Simulation summary

Task: estimate the r2SCAN+U result for ScHfWO6 (space group P42nm).
Answer: C11 282 GPa, C12 192 GPa, C13 162 GPa, C33 405 GPa, C44 103 GPa and C66 203 GPa

Q: What does r2SCAN+rVV10 give for Ba3Ag2Te4 (space group C2/m)?
A: The C46 is 3.6 GPa.

Q: What does r2SCAN meta-GGA give for Mo2RuPd (space group I4/mmm)?
A: The C11 is 376 GPa, the C12 is 258 GPa, the C13 is 196 GPa, the C33 is 452 GPa, the C44 is 179 GPa and the C66 is 220 GPa.

Task: estimate the r2SCAN meta-GGA result for Si7C (space group P-43m).
Answer: C11 197 GPa, C12 70.5 GPa and C44 97.5 GPa

Task: estimate the r2SCAN meta-GGA result for ordered LaIr2Ga1.5Al0.5 (space group P-4m2).
Answer: C11 210 GPa, C12 95.7 GPa, C13 118 GPa, C33 205 GPa, C44 40.0 GPa and C66 40.3 GPa

Q: What does r2SCAN+U give for ZnNiF5 (space group C2/c) (remark: elastically unstable)?
A: The C44 is 4.3 GPa, the C55 is 59.6 GPa, the C66 is 4.1 GPa, the C15 is 48.4 GPa, the C25 is -26.8 GPa and the C35 is -11.1 GPa.

Q: What does r2SCAN meta-GGA give for BiRu2O6 (space group P-31m)?
A: The C11 is 257 GPa, the C12 is 121 GPa, the C13 is 111 GPa, the C33 is 156 GPa, the C44 is 77.4 GPa and the C15 is 11.7 GPa.

Task: estimate the r2SCAN+U result for Ba3Mn2TiO9 (space group P63/mmc).
Answer: C11 279 GPa, C12 88.7 GPa, C13 73.4 GPa, C33 318 GPa and C44 80.7 GPa

Q: What does r2SCAN+rVV10 give for Sn4AsSe3 (space group I4/mmm)?
A: The C11 is 134 GPa, the C12 is 35.5 GPa, the C13 is 17.5 GPa, the C33 is 129 GPa, the C44 is 15.8 GPa and the C66 is 15.9 GPa.

Task: estimate the r2SCAN meta-GGA result for WMoIrPt (space group Pmmm).
Answer: C11 482 GPa, C12 295 GPa, C13 216 GPa, C22 486 GPa, C23 207 GPa and C33 561 GPa

Q: What does r2SCAN meta-GGA give for Ca3Mg7In4 (space group C2/m)?
A: The C11 is 68.4 GPa, the C12 is 22.9 GPa, the C13 is 19.5 GPa, the C22 is 79.9 GPa, the C23 is 28.1 GPa and the C33 is 61.3 GPa.

Task: estimate the r2SCAN meta-GGA result for Ca3(SeO4)(TeO3)2 (space group P21).
Answer: C11 54.7 GPa, C12 21.6 GPa, C13 35.5 GPa, C22 114 GPa, C23 38.2 GPa and C33 99.7 GPa

Task: estimate the r2SCAN meta-GGA result for RuIrP (space group F-43m).
Answer: C11 540 GPa, C12 154 GPa and C44 45.2 GPa

Task: estimate the r2SCAN meta-GGA result for BeS (space group R3m).
Answer: C11 200 GPa, C12 53.2 GPa, C13 39.0 GPa, C33 215 GPa, C44 62.3 GPa and C14 13.8 GPa

Q: What does r2SCAN meta-GGA give for CsRb2PuF6 (space group P21/c)?
A: The C11 is 42.2 GPa, the C12 is 25.1 GPa, the C13 is 17.0 GPa, the C22 is 52.1 GPa, the C23 is 15.6 GPa and the C33 is 28.5 GPa.

Task: estimate the r2SCAN meta-GGA result for Y3Ge4 (space group Cmcm).
Answer: C11 135 GPa, C12 49.7 GPa, C13 49.8 GPa, C22 162 GPa, C23 45.5 GPa and C33 137 GPa